optB86b-vdW run on In4Ga2As3Sb3 (space group P3m1) (remark: doubtful: it includes the strain energy of another functional's geometry) finished: ΔEf = -0.08 eV per atom
MS2 run on Cu3Ti (space group Fm-3m) finished: calculated VBM–CBM gap = 0.00 eV